DFT results

formula, system, functional, remark, result
bare (110) face of tungsten, "reaction HfCl4 → HfCl3* + Cl* at a full inhibitor layer of 1,2,4-triazole (bound by triazole → C2H3N3*; 2.7 per nm²), less one molecule per cell,, 1.48 nm² of surface per supercell", r2SCAN+rVV10, not checked against measurements; an unconfirmed saddle, "transition-state energy (relative to the separated reactants) -3.26 eV; activation barrier (from the adsorbed state) 0.13 eV; shift of the transition-state energy by the inhibitor (inhibited less uninhibited surface, each at its best site) -0.24 eV"
amorphous SiO2 with 4.1 OH per 100 Å² of surface, "reaction [CHO2]* + Ru(tmm)(CO)3 → [CHO2]Ru(tmm)(CO)2* + CO (Ru(tmm)(CO)3 = tricarbonyl(trimethylenemethane)ruthenium) at a full inhibitor layer of HCOOH (bound by HCOOH + OH* → CHO2* + H2O; 4.1 per nm²), less one molecule per cell,, 1.45 nm² of surface per supercell", r2SCAN+rVV10, not checked against measurements; an unconfirmed saddle; one patch of a glass that a learned potential made; the slab has a lower form, transition-state energy (relative to the separated reactants) 1.17 eV; activation barrier (from the adsorbed state) 1.76 eV
amorphous Si3N4 with 4.3 NH2 and 4.3 NH per nm², "reaction N-H* + MoO2Cl2 → N-MoO2Cl* + HCl at a full inhibitor layer of methanesulfonic acid (bound by MeSO3H + NH2* → CH3SO3* + NH3; 3.4 per nm²), 1.16 nm² cell", rev-vdW-DF2//r2SCAN+rVV10, not checked against measurements; its edge-sharing tetrahedra may be unusually reactive; one patch of a glass that a learned potential made; the slab has a lower form, transition-state energy (relative to the separated reactants) 1.17 eV; activation barrier (from the adsorbed state) 1.75 eV; reaction energy (from the separated reactants to the adsorbed products) 0.22 eV; reaction energy (from the separated reactants to the separated products) 0.49 eV
bare (0001) face of ruthenium, "reaction Ru(chd)(CO)3 → Ru(chd)(CO)2* + CO* (Ru(chd)(CO)3 = tricarbonyl(1,3-cyclohexadiene)ruthenium) at a full inhibitor layer of aniline (bound by aniline → C6H6N* + ½ H2; 1.9 per nm²), 1.57 nm² of surface per supercell", rev-vdW-DF2//r2SCAN+rVV10, "not checked against measurements; from a constrained structure, not a true saddle", "transition-state energy (relative to the separated reactants) -3.46 eV; shift of the transition-state energy by the inhibitor (inhibited less uninhibited surface, each at its best site) -0.03 eV"
clean TiN(100) surface, "reaction Mo(PhEt)2 → C16H19Mo* + H* (by C-H scission, on the surface's metal atoms; Mo(PhEt)2 = bis(ethylbenzene)molybdenum) at a full inhibitor layer of butanal (bound by butanal → C4H7O* + ½ H2; 5.6 per nm²), less one molecule per cell,, 1.78 nm² of surface per supercell", optB88-vdW//r2SCAN+rVV10, "not checked against measurements; from a constrained structure, not a true saddle", "transition-state energy (relative to the separated reactants) 1.38 eV; activation barrier (from the adsorbed state) 2.53 eV; shift of the transition-state energy by the inhibitor (inhibited less uninhibited surface, each at its best site) 1.48 eV"
amorphous Al2O3 with 7.2 OH per 100 Å² of surface, "reaction [C2H5O]* + Mo(PhEt)2 → [C2H5O]Mo(PhEt)* + PhEt (Mo(PhEt)2 = bis(ethylbenzene)molybdenum) at a full inhibitor layer of ethanol (bound by EtOH + OH* → C2H5O* + H2O; 5.4 per nm²), 1.11 nm² of surface per supercell", rev-vdW-DF2//r2SCAN+rVV10, not checked against measurements; an unconfirmed saddle; one patch of a glass that a learned potential made; the slab has a lower form, transition-state energy (relative to the separated reactants) 2.27 eV
H12Si108 model of a-Si:H with 10% H, "reaction Si-Si + HF → Si-F + H-Si of one molecule with one Si-Si bond, selected typical bond: 2.37 Å, target Si coordination: 4 Si, leaving Si coordination: 4 Si, angles to the bond at the leaving atom: 90°, 96°, 116°", PBE0-D3(BJ) on r2SCAN+rVV10 geometries, "barely checked against measurements; a learned potential made the glass; some cells of the glass have a lower form; probably about 0.2 eV too low, to judge by coupled cluster on molecules; the highest of 2 saddles", transition-state energy (relative to the free gas and the empty glass) 1.45 eV
amorphous HfO2 with 6.7 OH per 100 Å² of surface, "reaction O-H* + MoOF4 → O-MoF4(OH)*, 1.19 nm² of surface per supercell", optB88-vdW//r2SCAN+rVV10, r2SCAN+rVV10 missed its lab check on barriers; a higher saddle may lie on the way; one patch of a glass that a learned potential made; other bonds change too; the saddle may be that of another motion, transition-state energy (relative to the separated reactants) -0.86 eV